Relaxed structures from a DFT study of interstitial Ag near the interface of amorphous Al2O3 on amorphous InGaZn4O7

They can include metastable forms and reference structures, such as a clean host or a free molecule. Learned potentials proposed many of the starting structures, and made any amorphous part.

A periodic cell (AgAl104Ga22In22O310Zn88, charge +2, net moment 1 μB), relaxed in HSE06:
547
Lattice="11 11 0 -11 11 0 0 0 25.5228" pbc="T T T"
Zn 3.547 4.368 0.022
Al -7.384 12.341 0.006
Al 3.623 12.346 0.029
Zn 3.568 15.389 0.043
Zn 0.556 1.347 0.159
O -2.444 7.753 0.166
Zn 0.562 12.342 0.177
O -5.503 14.855 0.159
O 5.518 14.899 0.167
O -2.436 18.759 0.179
Al -0.314 4.579 0.313
Al -0.308 15.587 0.34
Zn 2.238 6.979 0.366
Zn -0.489 7.898 0.408
Zn -5.913 8.633 0.369
Zn 5.097 8.647 0.38
Zn 2.24 17.964 0.355
Zn -0.478 18.899 0.425
Ga -4.356 11.493 0.493
Ga 6.647 11.5 0.497
O -3.996 9.726 0.569
O 7.001 9.729 0.571
In -3.432 5.824 0.661
In -3.412 16.833 0.666
O -7.803 8.835 0.766
O 3.204 8.842 0.767
O 2.996 5.601 1.404
O -4.986 7.2 1.42
O 6.022 7.205 1.424
Zn -2.383 13.309 1.393
Zn 8.617 13.309 1.399
O 2.995 16.609 1.428
O -7.062 12.868 1.665
O 3.962 12.867 1.685
O -0.565 1.561 1.804
O -0.569 12.568 1.817
O -3.232 14.992 2.048
O -3.232 3.992 2.057
O -0.132 4.468 2.098
O 0.873 7.601 2.085
In -3.257 8.451 2.105
In 7.749 8.457 2.113
O -4.128 12.365 2.094
O 6.872 12.373 2.096
O -0.138 15.485 2.125
O 0.871 18.596 2.085
In -5.283 14.19 2.241
In 5.719 14.206 2.257
Zn 4.46 6.521 2.353
Zn 4.462 17.524 2.372
Zn 1.357 5.693 2.544
O -2.322 6.599 2.555
Zn -8.635 8.892 2.602
Zn 2.361 8.907 2.592
Zn 1.366 16.7 2.574
O -2.321 17.599 2.566
Zn -0.315 10.905 2.762
Zn 10.703 10.902 2.763
O -1.47 9.361 2.946
O -1.462 20.361 2.948
O -9.324 10.687 3.02
O 1.671 10.698 3.025
Ga -7.945 11.963 3.022
Ga 3.061 11.973 3.035
Zn 0.333 2.793 3.14
Zn 0.335 13.798 3.159
O -6.124 15.871 3.277
O 4.874 15.884 3.311
Zn -0.519 7.687 3.511
Zn -0.515 18.687 3.51
In -2.068 4.829 3.631
O -7.205 7.911 3.618
O 3.795 7.92 3.595
O -4.044 9.574 3.638
O 6.966 9.6 3.631
In -2.053 15.82 3.627
O 2.176 2.444 3.788
O -6.596 11.01 3.811
O 4.399 11.015 3.834
Zn -4.682 11.632 3.832
Zn 6.314 11.658 3.843
O 2.181 13.45 3.794
O -5.472 13.532 4.348
O 1.955 5.465 4.421
Zn -5.723 8.947 4.434
Zn 5.277 8.972 4.393
O 5.54 13.547 4.351
O 1.948 16.465 4.453
In 3.446 3.864 4.594
Ga -2.359 10.002 4.595
Ga 8.652 10.017 4.592
In 3.439 14.868 4.625
O -0.794 3.4 4.679
O -0.785 14.411 4.691
Zn -5.247 5.732 4.837
O 0.926 8.406 4.844
O -0.735 11.166 4.77
O 10.284 11.17 4.766
Zn -5.221 16.707 4.789
O 0.941 19.391 4.831
O -1.04 6.319 5.021
Zn 2.6 7.312 5.035
O -1.044 17.328 5.035
Zn -9.949 10.347 5.103
Zn 1.048 10.367 5.073
Zn 2.618 18.303 5.077
O -3.422 5.021 5.276
O 7.686 11.447 5.336
O -3.413 16.003 5.269
O -3.339 11.413 5.354
O 6.363 7.365 5.501
O -4.648 7.377 5.57
In 0.384 4.847 5.716
Zn -6.726 11.509 5.683
Zn 4.251 11.476 5.719
O -2.078 8.636 5.805
In 0.375 15.848 5.754
O -2.077 19.649 5.809
Ga -2.871 6.86 5.909
Zn -1.587 12.535 5.936
Zn 9.417 12.577 5.894
Ga -2.866 17.864 5.886
O 4.643 4.646 6.045
O 4.633 15.646 6.083
O -5.968 9.741 6.197
O 5.094 9.739 6.18
O -8.586 11.246 6.162
O 2.383 11.236 6.179
In -4.551 14.216 6.159
In 6.437 14.235 6.171
In -0.237 7.971 6.568
In -0.231 18.964 6.551
O 1.798 3.608 6.666
O 1.784 14.599 6.687
O 3.232 7.726 6.812
Zn -4.389 10.788 6.895
Zn 6.638 10.816 6.875
O 3.243 18.699 6.858
Zn 1.52 1.688 6.965
O -5.623 12.455 7.009
O 5.367 12.472 6.995
Zn 1.5 12.671 7.033
Zn 5.278 8.073 7.117
O -2.816 13.459 7.139
O 8.192 13.478 7.14
Zn -5.667 8.127 7.23
O 0.549 6.172 7.404
Zn -8.176 9.599 7.358
Zn 2.76 9.603 7.389
O 0.522 17.191 7.449
O 0.794 20.44 7.496
O -0.29 1.497 7.565
O 0.764 9.407 7.591
O -0.312 12.464 7.61
O -2.29 6.879 7.738
O -2.316 17.875 7.726
Zn 4.669 5.107 7.922
Zn 4.665 16.136 7.968
Zn 2.298 6.813 8.21
O -4.773 15.024 8.174
O 6.243 15.057 8.188
Zn 2.288 17.836 8.27
O -4.24 9.634 8.435
Zn -1.286 2.874 8.53
Ga 1.963 3.844 8.514
O -5.41 6.762 8.549
O 5.606 6.753 8.461
O 6.844 9.754 8.453
Zn -6.775 12.183 8.547
Zn -1.315 13.866 8.548
Ga 1.951 14.871 8.532
Zn 0.059 21.843 8.544
Zn 0.015 10.822 8.648
Zn 4.231 12.251 8.551
Zn -3.696 5.628 8.827
Zn -4.024 13.349 8.785
Zn 7.018 13.393 8.78
Zn -3.701 16.605 8.767
Zn -0.765 5.731 8.926
O -7.153 10.295 8.884
O 3.811 10.362 8.855
O -8.436 13.138 8.888
O 2.545 13.155 8.902
Zn -0.793 16.754 8.992
O 3.117 5.135 9.09
In -2.672 8.504 9.121
In 8.313 8.489 9.094
O 3.095 16.162 9.125
O 0.406 4.027 9.434
O -2.207 4.459 9.36
O 0.373 15.047 9.42
O -2.24 15.467 9.353
O 9.541 10.104 9.646
O -1.503 10.107 9.717
O 2.379 7.711 9.863
O -5.344 12.393 9.924
O 5.705 12.447 9.905
O 2.231 18.766 9.916
Zn 5.677 10.298 9.989
Zn -5.288 10.237 10.075
O -2.462 13.031 10.076
O 8.616 13.031 10.092
O -9.803 10.997 10.188
O -0.555 7.1 10.275
Zn 5.516 7.264 10.308
O 1.14 10.984 10.273
O -3.46 7.091 10.415
Zn -5.458 7.268 10.411
O -3.504 18.121 10.411
O -0.683 18.15 10.377
In -8.136 9.612 10.617
In 2.796 9.65 10.581
Ga 8.518 11.319 10.677
Ga -2.437 11.361 10.826
Ga 1.08 7.267 11.042
In -8.842 12.717 10.961
In 2.143 12.713 10.972
Ga -2.555 3.683 11.113
Zn 3.488 5.124 11.132
O 4.734 8.882 11.05
Ga -2.611 14.661 11.105
Ga 0.985 18.267 11.134
O -6.256 8.838 11.222
Zn 3.446 16.131 11.235
Zn -0.132 21.06 11.236
O 7.151 10.362 11.31
Zn 0.373 4.368 11.395
Zn -0.214 9.962 11.438
O -3.843 10.402 11.38
Ga -5.63 13.443 11.387
Ga 5.416 13.51 11.369
O -4.437 14.864 11.356
O 6.639 14.905 11.378
Zn 0.391 15.39 11.382
O -7.321 14.203 11.502
O 3.714 14.206 11.488
Zn -2.025 6.946 11.729
O 3.506 11.324 11.739
O -7.565 11.287 11.79
O -1.417 15.886 11.842
Zn -2.161 17.913 11.8
O -1.405 4.935 11.889
O 4.904 6.201 11.927
O 1.707 5.759 12.048
O -6.062 6.147 11.961
O 0.61 2.556 12.097
O 1.207 8.782 12.059
O 0.713 13.649 12.149
O 1.671 16.778 12.064
O 0.957 19.809 12.117
O 9.614 11.168 12.21
O -1.223 11.412 12.188
Zn 4.745 8.066 12.741
O -1.617 8.636 12.656
Zn -4.53 5.317 12.79
Zn -4.634 16.233 12.769
O -2.497 2.605 12.915
O -2.575 13.606 12.901
Ga -0.866 1.765 13.016
Zn -6.294 7.863 12.979
Zn -3.279 9.591 13.032
Zn 7.876 9.898 13.007
O -5.45 12.607 13.134
O 5.665 12.643 13.096
Ga -0.833 12.971 13.12
Al 4.137 11.597 13.329
O -2.024 19.356 13.338
Al -6.973 11.53 13.403
O -2.998 6.248 13.643
O -3.075 17.068 13.576
Zn -0.05 8.54 13.731
Zn -1.346 16.23 13.783
Zn -0.117 19.576 13.763
Zn -1.375 5.256 13.85
Al 2.021 6.072 13.888
O 3.075 7.558 13.925
O 2.967 18.571 13.858
Al 1.995 17.088 14.042
O -4.684 8.358 14.096
O 6.261 8.365 14.108
Ga -3.924 13.325 14.106
Ga 7.127 13.425 14.132
Zn 1.558 13.716 14.126
Zn -6.763 14.212 14.074
Zn 4.312 14.291 14.071
Zn 1.417 2.727 14.172
O 4.228 10.051 14.239
O -7.972 12.69 14.158
O 3.186 12.7 14.197
O 2.722 15.451 14.227
O 2.74 4.502 14.321
O -4.866 14.988 14.347
O 6.203 15.068 14.341
O 0.203 17.656 14.27
O 0.38 6.694 14.365
O -6.821 10.02 14.354
O 0.163 12.303 14.449
O -0.45 14.737 14.409
O 0.042 1.252 14.456
O -0.298 3.883 14.466
O -3.822 10.682 14.61
O 7.188 10.672 14.646
O 1.162 9.701 14.731
Al -3.182 18.453 14.701
O 1.189 20.649 14.839
Al -8.193 8.94 14.948
Al 2.787 9.093 14.856
Al -3.457 7.353 14.985
Ag 4.895 7.069 15.118
Al -5.244 9.786 15.259
Al 5.734 9.86 15.286
Al -10.689 10.996 15.583
Al 0.331 11.035 15.553
O -2.01 7.897 15.834
O -3.228 12.891 15.79
O 7.805 12.894 15.796
O 9.669 10.357 15.968
O -1.302 10.454 15.985
Al -2.902 11.176 16.005
Al 8.113 11.183 16.034
O 4.348 16.687 16.004
O 1.863 17.033 15.998
O -4.323 17.439 16.001
O -1.984 18.695 16.011
O -6.461 14.143 16.142
O 4.591 14.245 16.145
Al -0.204 14.743 16.12
Al 2.974 15.434 16.143
Al -5.009 15.633 16.063
Al 5.906 15.799 16.058
Al 0.224 17.702 16.093
Al -0.217 3.832 16.186
Al 2.928 4.319 16.228
O -4.219 6.405 16.224
Al 0.375 6.685 16.178
O 1.482 3.214 16.33
O 4.388 5.492 16.259
O 1.984 5.992 16.292
O 1.522 14.241 16.257
O 3.167 8.71 16.488
O -7.837 8.436 16.585
O -5.69 11.159 16.578
O 5.326 11.197 16.562
O -0.832 5.487 16.673
O -4.656 8.914 16.694
O 6.258 8.909 16.712
O -0.783 16.381 16.66
O -3.576 4.198 16.963
Al -1.252 8.969 16.962
O 0.953 11.519 17.04
O -3.508 15.215 16.953
Al -1.277 19.925 17.018
O 0.377 8.235 17.059
O -10.154 11.541 17.081
Al 4.845 12.812 17.127
O 0.34 19.194 17.085
Al -6.181 12.75 17.172
O -1.162 2.928 17.276
O -1.147 13.875 17.261
Al 3.493 17.486 17.395
Al 1.641 12.985 17.53
Al -3.014 13.54 17.525
Al 7.963 13.582 17.534
Al 1.582 1.965 17.619
Al -2.419 5.389 17.578
Al -2.299 16.336 17.606
Al 3.423 6.222 17.673
O -3.282 11.015 17.748
Al -4.596 7.46 17.783
Al 6.402 7.476 17.823
Al 1.993 8.733 17.781
O 7.712 10.971 17.755
Al 1.926 19.656 17.845
O 3.068 15.721 17.928
Al -4.926 10.237 17.985
Al 6.051 10.247 18.004
O -7.74 12.507 17.989
O 3.302 12.539 17.959
O 3.086 4.525 18.084
O -4.829 13.409 18.186
O 6.174 13.37 18.208
O -5.991 6.559 18.426
O 5.019 6.532 18.49
O -3.233 17.55 18.481
O -3.23 6.613 18.57
O 2.45 7.276 18.644
O 2.412 18.191 18.625
O -1.507 9.43 18.663
O -1.514 20.436 18.695
O -8.791 10.034 18.859
O 2.227 10.055 18.88
O 1.098 13.923 18.919
O 1.056 2.892 19.017
Al -0.832 3.074 19.143
O -1.857 4.58 19.131
O -5.044 8.82 19.075
O 5.993 8.806 19.1
O -2.215 12.897 19.093
O 8.778 12.888 19.077
Al -0.781 14.043 19.128
Al -2.057 11.132 19.243
O -1.798 15.567 19.157
O 5.093 11.133 19.343
Al 8.93 11.133 19.255
O -5.889 11.167 19.328
Al -7.661 11.316 19.292
Al 3.334 11.365 19.286
Al 2.512 15.179 19.481
Al 2.501 4.094 19.689
Al -5.234 14.082 19.747
Al 5.735 14.1 19.736
O -4.56 4.695 20.053
O 1.118 5.33 20.056
Al -5.821 5.929 20.066
Al 5.203 5.914 20.139
Al -0.999 8.512 20.068
O 3.938 14.099 20.105
O -4.532 15.683 20.082
O 1.135 16.273 20.076
Al -1.004 19.513 20.09
Al -2.85 5.646 20.167
O 0.725 8.422 20.183
O -7.016 14.033 20.193
Al -2.835 16.61 20.172
O 0.719 19.397 20.166
Al 1.982 7.003 20.346
O -0.329 11.252 20.26
O 10.673 11.26 20.283
Al 2.03 17.944 20.335
Al -9.826 10.135 20.449
Al 1.178 10.159 20.435
O -1.767 18.038 20.448
O -1.664 6.999 20.468
Al -5.962 8.622 20.573
Al 5.047 8.634 20.591
O -3.228 10.779 20.559
O 7.758 10.806 20.575
O 3.564 16.571 20.63
O 3.578 5.534 20.651
O -8.543 11.391 20.815
O 2.436 11.446 20.813
Al -4.867 11.315 20.872
Al 6.112 11.348 20.896
O -0.534 3.062 20.98
O -7.689 8.319 20.974
O 3.324 8.317 20.991
O -0.446 14 20.953
O -5.141 7.143 21.18
O 5.865 7.149 21.216
O -5.001 13.049 21.164
O 5.894 13.071 21.157
Al 0.482 4.434 21.413
Al 0.588 15.335 21.431
Al -0.261 1.449 21.672
O -1.473 9.185 21.652
O -5.7 9.968 21.653
O 5.295 9.982 21.669
Al -0.244 12.404 21.689
O -1.476 20.189 21.668
Al -6.615 13.571 21.895
Al 4.234 13.636 21.856
O 2.107 3.811 21.966
O -2.656 5.571 22.026
O 2.208 14.742 22.049
O -2.603 16.535 22.03
O 1.831 6.646 22.139
O 1.838 17.623 22.136
Al -1.97 7.311 22.192
Al -2.587 10.472 22.235
Al 8.416 10.494 22.242
Al -1.987 18.29 22.198
O -10.048 10.062 22.378
O 0.932 10.106 22.37
Al 3.264 5.321 22.502
O -1.765 12.117 22.525
O 9.24 12.13 22.539
Al 3.288 16.33 22.508
Al -8.645 11.306 22.596
Al 2.346 11.329 22.602
Al -8.022 8.056 22.743
Al 2.987 8.054 22.758
O -7.007 12.111 22.781
O 3.96 12.147 22.785
O -6.284 15.057 22.832
O 4.713 15.083 22.819
O 1.083 1.621 22.906
O -0.258 4.866 22.964
O 7.63 7.917 23.032
O -3.371 7.951 22.997
O -4.158 11.301 22.989
O 6.835 11.328 22.985
O 1.064 12.624 22.96
O -0.199 15.788 22.967
Al -5.019 7.21 23.076
Al 5.971 7.209 23.112
O -6.782 6.82 23.153
O 4.21 6.8 23.166
Al -2.078 4.609 23.346
O -0.566 7.506 23.283
Al -2.03 15.569 23.348
O -0.565 18.475 23.259
Al -0.383 9.316 23.379
Al -5.927 10.534 23.386
Al 5.062 10.561 23.39
O -3.442 14.375 23.405
O 7.546 14.387 23.396
Al -0.387 20.294 23.373
O -7.736 9.827 23.48
O 3.252 9.84 23.482
Al -3.103 12.65 23.539
Al 7.894 12.67 23.542
Al 0.823 17.347 23.649
Al 1.636 3.262 23.722
Al 0.811 6.361 23.652
Al 1.646 14.273 23.78
O -2.032 9.944 23.902
O 8.962 9.942 23.903
Al -4.953 15.209 24.019
Al 6.036 15.221 24.001
O 2.262 5.066 24.058
O -5.245 8.856 24.09
O 5.747 8.861 24.091
O 2.281 16.089 24.085
O -4.452 5.878 24.206
O 1.94 7.862 24.219
O -4.466 16.869 24.233
O 1.937 18.857 24.209
Al -3.302 8.887 24.551
Al 7.701 8.886 24.56
O -7.994 13.721 24.714
O 3.018 13.738 24.762
Al -8.884 9.558 24.99
Al 2.121 9.57 24.999
O 0.383 3.165 25.054
O -1.934 4.741 25.127
O 0.303 9.536 25.087
O -5.953 11.395 25.08
O 5.049 11.403 25.083
O 0.401 14.17 25.11
O -1.919 15.737 25.126
O 0.296 20.521 25.081
O -2.988 12.468 25.262
O 8.01 12.478 25.263
O 0.349 6.148 25.418
O 0.346 17.15 25.416
O -8.832 11.316 25.459
O 2.179 11.319 25.494
